{"formula": "reaction Ru(cymene)(tmm)* → Ru(cyclo[C(CH(CH3)2)CHCHC(CH2)CHCH])(tmm)* + H* on Ru(0001) precovered with 5.0 H per nm²", "case": "1.59 nm² cell, cymene: p-cymene, tmm: trimethylenemethane", "xc": "harmonic transition-state theory on r2SCAN+rVV10//rev-vdW-DF2", "remark": "the same calculation in rev-vdW-DF2 missed its lab check on clean surfaces' barriers; the search may have missed a lower arrangement of the layer; may be too fast, as any rise to the separated fragments isn't counted", "log10 of the forward rate constant in s⁻¹ (200 °C)": 11.2, "log10 of the forward rate constant in s⁻¹ (300 °C)": 11.5, "log10 of the forward rate constant in s⁻¹ (400 °C)": 11.8}
{"formula": "the reaction cyclo[CCH2CH2CCHCH2CH2CH]* → cyclo[CCCH2CH2CCHCH2CH2]* + H* on Ir(211)", "xc": "harmonic transition-state theory on r2SCAN+rVV10//rev-vdW-DF2", "remark": "the same calculation in rev-vdW-DF2 missed its lab check on barriers", "log10 of the forward rate constant in s⁻¹ (200 °C)": 13.0, "log10 of the forward rate constant in s⁻¹ (300 °C)": 13.1, "log10 of the forward rate constant in s⁻¹ (400 °C)": 13.1, "log10 of the backward rate constant in s⁻¹ (300 °C, per site at unit coverages)": 2.9}